rev-vdW-DF2 predicts that interstitial B inside the layer in free-standing monolayer 1T-HfS2 (remark: a carrier spreads over the cell; such values missed their lab check) has a (+1/0) level relative to the valence band maximum of 0.98 eV, a (+1/0) level's depth below the conduction band minimum of 0.24 eV, a defect level ε(+1/0) with respect to the vacuum level of -5.54 eV, a (0/-1) level relative to the valence band maximum of 1.44 eV, a (0/-1) level's depth below the conduction band minimum of -0.22 eV and a defect level ε(0/-1) with respect to the vacuum level of -5.08 eV.

rev-vdW-DF2 gives CHCHCC(ads) → C<sub>2</sub>H<sub>2</sub>(ads) + C2(ads) on Ni<sub>2</sub>Al<sub>3</sub>(10-11) with Al termination (remark: this method missed its lab check) a transition-state energy relative to the adsorbed reactant of 1.27 eV.

optB88-vdW on rev-vdW-DF2 geometries predicts that an ordered monolayer of the carboxylic acid C7H6O2 (R-COOH → RCOO* + H*, R = phenyl, H* on a surface anion) on bare MgO(100) (3.79 molecules per nm², 2 per cell) (remark: this kind of calculation missed its lab check; such changes were mostly too negative) has a work function shift relative to the uncoated surface, from the vacuum potential step in the absence of band bending of 0.31 eV.

r2SCAN+rVV10 on rev-vdW-DF2 geometries predicts that an ordered monolayer of the sulfonic acid C12H26O3S (R-SO3H → RSO3* + ½ H2, R = dodecyl) on clean Ta(110) single-crystal surface (5.21 molecules per nm², 2 per cell) (remark: not checked against measurements) has an energy change per molecule on reaction of the gas with the uncoated surface (negative if energy is released) of -3.61 eV and a φ (uncoated substrate) of 5.00 eV.

HSE06-D3(BJ)//r2SCAN+rVV10 with a CCSD(T) cluster correction predicts that the reaction O-H* + SiH3(NEt2) → O-SiH3* + HNEt2 (first ligand exchange) on α-cristobalite SiO<sub>2</sub>(101) with a single-silanol density of 4.9 nm⁻² (1.63 nm² cell) (remark: r2SCAN+rVV10 missed its lab check on barriers) has a barrier height ΔE‡ referenced to the adsorbed reactant state of 0.29 eV, a ΔE‡ relative to separated reactants of -0.52 eV, a reverse barrier height measured from the adsorbed product state of 0.90 eV and a largest energy rise from any state to any later state along the reaction coordinate, including product desorption of 0.69 eV.

GGA-PBEsol predicts that the band of the Hf-O stretch of OH bonded to Hf (mixed with the torsion of OH bonded to Hf; one mode per cell) at the reacting site before the step O-H* + AlEt3 → O-AlEt2* + C2H6 on OH-covered monoclinic HfO<sub>2</sub>(-111) (2.3 terminal OH nm⁻², 2.3 bridging OH nm⁻²) (1.3 nm² cell) has an avg. bond length (stretching bonds) of 2.049 angstrom.

PBEsol on r2SCAN geometries predicts that Sn diffusing by the vacancy mechanism in NbC (Fm-3m) (on Nb's site, paired with a vacancy of Nb) (remark: not checked against measurements; the ideal crystal is unstable in this method) has a solute–vacancy binding energy (positive = attractive) of 0.01 eV.

HSE06 gives Rh<sub>Si</sub> in β-Si<sub>3</sub>N<sub>4</sub> (charge -1, spin 1, about C1 symmetry, nucleus: N with 2 Si at 1.65 to 1.66 Å and 1 Rh at 2.05 Å, 2.05 Å from the atom with the most spin) a ¹⁴N HFC principal value A<sub>ii</sub> (lowest in magnitude) of 10.5 MHz, a ¹⁴N HFC principal value A<sub>ii</sub> (second largest in magnitude) of 12.5 MHz, an A(¹⁴N) principal value (largest in magnitude) of 21.6 MHz and a part of the ¹⁴N hyperfine constant a<sub>iso</sub> due to core-electron spin polarization of -3.70 MHz.